Formula; Case; Functional; Remark; Total electron-impact ionization cross section at 100 eV [Å²]; Total electron-impact ionization cross section at 200 eV [Å²]; Total electron-impact ionization cross section at 500 eV [Å²]; Total electron-impact ionization cross section at 1000 eV [Å²]
gaseous AlMe2(NCO); name: (isocyanato)dimethylaluminium; binary-encounter-Bethe (BEB) theory on G0W0 levels//ωB97X-D3(BJ); not checked against measurements; 13.5; 10.8; 6.38; 3.87
gaseous BMe2Et; name: ethyldimethylborane; binary-encounter-Bethe (BEB) theory on G0W0 levels//ωB97X-D3(BJ); not checked against measurements; 14.2; 11.1; 6.38; 3.84
gaseous WOCl4; name: tetrachlorooxotungsten; binary-encounter-Bethe (BEB) theory on G0W0 levels//ωB97X-D3(BJ); not checked against measurements; 18.4; 14.5; 8.49; 5.13
gaseous ZnH2; name: zinc dihydride; binary-encounter-Bethe (BEB) theory on G0W0 levels//ωB97X-D3(BJ); not checked against measurements; 4.04; 3.51; 2.40; 1.59
gaseous AsF2Br; name: bromodifluoroarsine; binary-encounter-Bethe (BEB) theory on G0W0 levels//ωB97X-D3(BJ); not checked against measurements; 9.21; 7.57; 4.60; 2.83
gaseous c-C3H6; name: cyclopropane; binary-encounter-Bethe (BEB) theory on G0W0 levels//ωB97X-D3(BJ); not checked against measurements; 8.09; 6.36; 3.70; 2.23
gaseous SnCl3(hfac); name: trichloro(hexafluoroacetylacetonato)tin; binary-encounter-Bethe (BEB) theory on Hartree-Fock orbitals with an ωB97M-V threshold; not checked against measurements; 25.3; 21.8; 13.7; 8.54